When the reaction O-H* + SiI4 → O-SiI3* + HI (first ligand exchange) on (101) surface of α-cristobalite SiO₂ with 4.9 Q³ silanols per nm² (1.63 nm² cell) is calculated with r2SCAN+rVV10, the highest occupied level of the slab (before the step, relative to vacuum) is -8.31 eV, the lowest unoccupied level of the slab (before the step, relative to vacuum) is -1.60 eV and the change in the cell's outward dipole (at the transition state, from the surface before the step) is -0.17 e Å.